Computed values

r2SCAN+rVV10 gives tetragonal ClHgIn in I4/mmm a states at the Fermi level of 0.068 per eV per atom.